{"formula": "Al-terminated θ-CuAl2(110) / 4 atomic planes of hcp Ru(0001) / Al-terminated θ-CuAl2(110) junction", "case": "listed from the bottom up, matched at 1:3:1 surface cells, strained by up to 3.1%, close-packed rows parallel", "xc": "LAK + Landauer transport", "remark": "the same calculation in r2SCAN missed its lab check on sharp joins of pure metals; an idealized interface", "specific resistance [fΩ m²]": 2.31, "mean electron reflection probability [%]": 67.1, "Landauer conductance per area [×10¹⁵ S/m²]": 0.2909}
{"formula": "polar orthorhombic (Pca21) HfO2 with In on 18.8% of the cation sites and compensating vacancies on 4.69% of the O sites", "case": "stress-free, one quasi-random Hf26In6O61 cell, lowest unconstrained path found for polarization reversal in 32 formula units", "xc": "HSE06 on r2SCAN+rVV10 geometries", "remark": "not checked against measurements", "switching barrier [meV per formula unit]": 43.2}
{"formula": "amorphous In-Zn oxide (In:Zn = 5:1)", "case": "defect-free, quenched sample 2", "xc": "LAK ΔSCF on r2SCAN geometries", "remark": "such values missed their lab check; a learned potential made the glass", "change in the mean binding-energy difference O 1s less In 3d (relative to crystalline In2O3) [eV]": -0.17, "change in the mean binding-energy difference O 1s less Zn 2p (relative to crystalline ZnO) [eV]": -0.35}
{"formula": "gaseous Rh(C2H4)(CO)", "case": "name: carbonyl(ethylene)rhodium", "xc": "PBE0-D3(BJ)//ωB97X-D3(BJ)", "remark": "not checked against measurements", "vertical ionization energy [eV]": 8.14, "vertical electron affinity [eV]": 1.27, "adiabatic electron affinity [eV]": 1.51, "anion vertical detachment energy [eV]": 1.68}
{"formula": "α-quartz SiO2", "sg": "P3221", "case": "interstitial Pt, net spin 0 μB at charge +2 and 1 μB at charge +1", "xc": "HISS", "remark": "a lower electronic state was found; such values missed their lab check", "emission width at 0 K (electron capture at charge +2) [eV]": 0.65, "emission width at 0 K (hole capture at charge +1) [eV]": 0.54}
{"formula": "reaction MoF5* + Si* → MoF4* + SiF* on Si-terminated hexagonal MoSi2(10-11)", "xc": "harmonic transition-state theory on RPBE//rev-vdW-DF2", "remark": "the surface itself rearranges; further bonds break past the saddle", "log10 of the forward rate constant in s⁻¹ (200 °C, per site at unit coverages)": 2.9, "log10 of the forward rate constant in s⁻¹ (300 °C, per site at unit coverages)": 4.7, "log10 of the forward rate constant in s⁻¹ (400 °C, per site at unit coverages)": 6.0, "log10 of the backward rate constant in s⁻¹ (300 °C, per site at unit coverages)": -1.6}
{"formula": "a-InGaZnO (In:Ga:Zn = 1:2:1)", "case": "In atom (bonded to 6 O; 3.76 Å from the defect) at an O vacancy (charge 0; the missing O was bonded to 1 In, 2 Ga and 1 Zn; nearest metals Ga at 1.6 Å, In at 1.7 Å, Ga at 2.5 Å, Zn at 2.6 Å and In at 3.8 Å)", "xc": "LAK on r2SCAN geometries", "remark": "such values missed their lab check, which had only other elements; a learned potential made the glass", "quadrupole coupling C_Q of ¹¹⁵In [MHz]": -392}
{"formula": "amorphous In-Ga-Zn oxide (In:Ga:Zn = 1:3:6)", "case": "O atom (bonded to 3 Zn; 2.99 Å from the defect) at interstitial H (charge +1; as a hydroxyl; nearest metals Zn at 2.2 Å, Zn at 2.4 Å, Zn at 2.4 Å, Ga at 2.6 Å and Zn at 2.8 Å)", "xc": "DFT-r2SCAN", "remark": "not checked against measurements; a learned potential made the glass; includes a lasting rearrangement of the glass; without the cell's charged background, about 0.2 eV higher per unit of positive charge; with the core hole its sign may differ", "initial-state O 1s binding-energy shift (relative to its element's mean in the defect-free film) [eV]": -1.12, "initial-state O 1s binding-energy shift (relative to the same atom without the defect) [eV]": 0.09}
{"formula": "NH₃-promoted Si–N hydrolysis of the silicon nitride model cluster Si(OH)₃-NH₂ in water", "case": "3 further explicit waters, etchant at 1 mol/L, associative path", "xc": "r2SCAN-D4/SMD//B3LYP-D4", "remark": "this method missed its lab check; the change with temperature is unreliable; ωB97M-V's Si-N barriers are far below those from measured etch rates", "log10 of the Eyring rate per bond in s⁻¹ (80 °C, 1 mol/L of etchant)": 6.3}
{"formula": "rearranged configuration of F-bearing a-Al₂O₃ after HF adsorption at 5.4 molecules/nm²", "case": "1.11 nm² cell", "xc": "r2SCAN+rVV10", "remark": "a rebuilt layer, which a real surface needn't reach; one patch of a glass that a learned potential made", "highest occupied level of the slab's upper half (relative to vacuum) [eV]": -8.09, "lowest unoccupied level of the slab's upper half (relative to vacuum) [eV]": -2.29}
{"formula": "(OH + H)/Ge(100)-(2×1) (one pair per dimer, all OH on one side of the row)", "case": "surface Ge atom (bonded to H and 3 Ge; 1.6 Å below the surface's top heavy atom; one of 4 alike)", "xc": "HSE06 ΔSCF on r2SCAN+rVV10 geometries", "remark": "a 3p hole stands in for the 3d one", "core-level Ge 3d5/2 binding energy (from the vacuum level, calibrated to one measured line) [eV]": 34.04, "core-level Ge 3d5/2 binding-energy shift (relative to the substrate's own line) [eV]": 0.09}
{"formula": "bare Si(100) p(2×2) surface with tilted dimers", "case": "C atom (bonded to 2 O and C, and to Si of the surface) of intact adsorbed CF3COOH, coverage 0.85 per nm²", "xc": "PBEsol ΔSCF on r2SCAN+rVV10 geometries", "remark": "not checked against measurements; at best metastable, as a reacted form is lower", "core-level C 1s binding-energy shift (relative to C bonded to 2 O and C in gaseous CF3COOH) [eV]": -3.99}